DFT-r2SCAN run on wurtzite GaN, F–Si defect pair (F_N–Si_Ga) finished: binding energy (positive if they attract) (F_N(+2) + Si_Ga(+1) → F_N–Si_Ga(+3)) = -1.35 eV, binding energy (positive if they attract) (F_N(0) + Si_Ga(+1) → F_N–Si_Ga(+1)) = -0.15 eV
DFT-HSE06 run on monoclinic HfO2 [P21/c], Ca on Hf's site next to interstitial H (remark: the host may rearrange around Ca_Hf–H_i(+2); the host may rearrange around Ca_Hf(0)) finished: binding energy (positive if they attract) (Fermi level at the host's own trapped hole's level) = 0.37 eV
DFT-r2SCAN run on monoclinic ordered Hf0.5Zr0.5O2 [Pc], Al–W defect pair (Al_Hf–W_Hf), chemically ordered alloy (remark: some electrons of Al_Hf–W_Hf(-5) may be the host's own; Al_Hf–W_Hf(-5) may not be converged; some electrons of W_Hf(-4) may be the host's own) finished: binding energy (positive if they attract) (Al_Hf(-1) + W_Hf(-4) → Al_Hf–W_Hf(-5)) = -0.13 eV
DFT-HSE06 run on alpha-quartz SiO2 [P3221], Zr–vacancy defect pair (Zr_Si–V_O) (remark: Zr_Si–v_O(+2) may not be converged) finished: binding energy (positive if they attract) (Zr_Si(0) + v_O(+2) → Zr_Si–v_O(+2)) = 1.74 eV
PBE0 run on h-BN, Be–C defect pair (Be_B–C_N) finished: binding energy (positive if they attract) (Be_B(0) + C_N(+1) → Be_B–C_N(+1)) = 0.64 eV, binding energy (positive if they attract) (Be_B(0) + C_N(0) → Be_B–C_N(0)) = 0.42 eV, binding energy (positive if they attract) (Be_B(-1) + C_N(0) → Be_B–C_N(-1)) = -0.78 eV, binding energy (positive if they attract) (Be_B(-1) + C_N(-1) → Be_B–C_N(-2)) = -1.84 eV
DFT-r2SCAN run on diamond cubic Si [Fd-3m], Bi–Sn defect pair (Bi_Si–Sn_Si) finished: binding energy (positive if they attract) (Bi_Si(+1) + Sn_Si(0) → Bi_Si–Sn_Si(+1)) = 0.00 eV
DFT-r2SCAN run on zircon (ZrSiO4), P–P defect pair (P_Si–P_Si) finished: binding energy (positive if they attract) (P_Si(+1) + P_Si(+1) → P_Si–P_Si(+2)) = -0.24 eV, binding energy (positive if they attract) (P_Si(-1) + P_Si(+1) → P_Si–P_Si(0)) = 0.24 eV, binding energy (positive if they attract) (P_Si(-1) + P_Si(-1) → P_Si–P_Si(-2)) = -0.10 eV
DFT-HSE06 run on wurtzite AlN [P63mc], S on N's site next to interstitial N (remark: S_N–N_i(+4) has rearranged away from the named sites; S_N–N_i(+4) may not be converged) finished: binding energy (positive if they attract) (Fermi level at the valence band's top) = -0.58 eV
DFT-HSE06 run on 4H-SiC, Sc–Si defect pair (Sc_Si–Si_C) (remark: Sc_Si–Si_C(+4) may not be converged) finished: binding energy (positive if they attract) (Fermi level at the valence band's top) = 3.30 eV
DFT-HSE06 run on zircon-type HfSiO4, N–Y defect pair (N_O–Y_Hf) finished: binding energy (positive if they attract) (Fermi level at mid-gap) = -0.70 eV, binding energy (positive if they attract) (Fermi level at the conduction band's bottom) = -0.70 eV, binding energy (positive if they attract) (between neutral defects) = 1.51 eV
DFT-HSE06 run on c-In2O3, N–Ti defect pair (N_O–Ti_In) (remark: N_O–Ti_In(+5) may not be converged; N_O(+5) may not be converged) finished: binding energy (positive if they attract) (Fermi level at the host's own trapped hole's level) = -1.23 eV
PBE0 run on monoclinic Ga1 In1 O4 Zn1 [P2/m], oxygen divacancy (V_O–V_O), chemically ordered alloy finished: binding energy (positive if they attract) (v_O(0) + v_O(+2) → v_O–v_O(+2)) = 0.88 eV, binding energy (positive if they attract) (v_O(0) + v_O(0) → v_O–v_O(0)) = 0.15 eV